Sr₄CuFe₃O₁₂ (Im3̄m, #229) by r2SCAN+U -> elastic constant C11 247 GPa, elastic constant C12 99.2 GPa, elastic constant C44 101 GPa
Nb₆IrSn (Pm3̄, #200) by DFT-r2SCAN -> ratio of absorption cross-section to particle volume for a small sphere suspended in water at wavelengths of 400 to 700 nm 11 μm²/μm³, ratio of absorption cross-section to particle volume for a small sphere suspended in water at wavelengths of 700 to 1350 nm 2.6 μm²/μm³
Ag₅Zn₂Al₄ (C2/m, #12) by DFT-r2SCAN (remark: metallic, and in good metals electrons carry most of the heat) -> B/G 2.66, longitudinal sound velocity vL 4.48 km s⁻¹, transverse wave speed cT 2.24 km s⁻¹, average sound velocity 2.51 km s⁻¹, Debye temperature 294 K, minimum lattice thermal conductivity 0.77 W/(m·K)
CrGeON (P4/nmm, #129) by r2SCAN+rVV10 -> Cr 3d partial density of states at the Fermi level per eV per Cr atom 0.42, Ge 4s partial density of states at the Fermi level per eV per Ge atom 0.023, Ge 4p partial density of states at the Fermi level per eV per Ge atom 0.009, O 2p partial density of states at the Fermi level per eV per O atom 0.014, N 2p partial density of states at the Fermi level per eV per N atom 0.16
RbPdInF₆ (C2, #5) by DFT-r2SCAN -> energy separation ΔE to the next valence band 0.56 eV
TlMnIBr₂ (P2₁/m, #11) by r2SCAN+U+rVV10 shifted to the HSE06 gap -> direct absorption edge (α = 1 μm⁻¹) 4.10 eV, calculated energy difference ΔE (absorption onset minus band gap) 0.44 eV, direct absorption edge (α = 10 μm⁻¹) 4.29 eV, optical absorption coefficient for vertical transitions at a wavelength of 589 nm 0.00 per μm, maximum theoretical PV efficiency for a 0.5-micrometer-thick absorber (direct absorption only) 0.1 %
La₂IrZn (P2₁/m, #11) by DFT-r2SCAN -> calculated energy gap 0.00 eV
Ru₅RhGa₆ (Immm, #71) by DFT-r2SCAN -> volume 13.5 Å³/atom
wurtzite mercury telluride by r2SCAN+rVV10 -> Hg 5d partial density of states at the Fermi level per eV per Hg atom 0.001, Te 5s partial density of states at the Fermi level per eV per Te atom 0.00, Te 5p partial density of states at the Fermi level per eV per Te atom 0.007
Ba3La2(CO3)5F2 (C2/m) by DFT-r2SCAN -> incompressibility 73 GPa
inverse perovskite Ba₃PbO (Pm3̄m, #221) by r2SCAN+rVV10 -> Ba 5p electron count per atom (filled states) 5.9, occupied Ba 5p band center relative to the Fermi level -14.19 eV, Pb 6s electron count per atom (filled states) 1.8, occupied Pb 6s band center relative to the Fermi level -7.87 eV, Pb 6p electron count per atom (filled states) 4.2, occupied Pb 6p band center relative to the Fermi level -1.11 eV
Mn₃FeAs₄ (P2/m, #10) by DFT-r2SCAN -> total magnetic moment per atom 1.65 Bohr magnetons per atom
Li₃PaZr₂Se₆ (C2/m, #12) by DFT-r2SCAN -> total magnetic moment per atom 0.00 Bohr magnetons per atom
La₆Ge₂SiSe₃ (C2/m, #12) by r2SCAN+rVV10 -> interband contribution to ε2 at 0.5 eV 20, interband contribution to ε2 at 0.75 eV 15, interband contribution to ε2 at 1 eV 13, interband contribution to ε2 at 1.25 eV 12, interband contribution to ε2 at 1.5 eV 11, interband contribution to ε2 at 2 eV 7.5
Y₂Pd₄AlGe₃ (P4̄m2, #115) by DFT-r2SCAN -> average net Bader charge per Y atom 1.78 e, average net Bader charge per Pd atom -1.17 e, average net Bader charge per Al atom 1.64 e, average net Bader charge per Ge atom -0.17 e
bismuth antimonate (P2₁/c, #14) by DFT-r2SCAN -> Sb quadrupolar coupling magnitude 222 MHz, highest-frequency Sb NQR line 66.3 MHz
Ag₂ZrS₃ (Cc, #9) by DFT-r2SCAN -> nearest-neighbour bond length d(Zr–S) 2.50 Å, nearest-neighbour bond length d(Ag–S) 2.57 Å
Mg₃Pt₂Ga₄ (C2/m, #12) by DFT-r2SCAN -> elastic constant C44 31.2 GPa, elastic constant C55 73.4 GPa, elastic constant C66 41.1 GPa, elastic constant C15 -18.1 GPa, elastic constant C25 -22.8 GPa, elastic constant C35 -1.0 GPa
C₂O₅F₂ (P4₁2₁2, #92) by r2SCAN+rVV10 -> average Bader volume per C atom 3.0 Å³, average Bader volume per O atom 14.2 Å³, average Bader volume per F atom 14.4 Å³
Co2Zn (C2/m) by DFT-r2SCAN -> Co 3d partial density of states at the Fermi level per eV per Co atom 0.40, Zn 3d partial density of states at the Fermi level per eV per Zn atom 0.010
Sr₂LaAgTe₄ (P2/m, #10) by r2SCAN+rVV10 -> calculated energy gap 0.88 eV
BiInIrO₆ (P3̄1c, #163) by DFT-r2SCAN -> N(EF) with SOC 0.10 per eV per atom
Pu(SO₄)(TeO₃) (P2₁/c, #14) by r2SCAN+rVV10 shifted to the HSE06 gap -> refractive index n for 589 nm light polarised nearly normal to the b–c plane 1.96, refractive index for 589 nm light polarised parallel to the b-axis 2.02, refractive index n for 589 nm light polarised at 7° to the c axis 2.13
CaLa2Te4 (I-42d) by r2SCAN+rVV10 -> average net Bader charge per Ca atom 1.48 e, average net Bader charge per La atom 1.71 e, average net Bader charge per Te atom -1.23 e